Calculated properties

Ta2NbCN2 (Imm2) / r²SCAN+SOC / formation energy: -1.02 eV per atom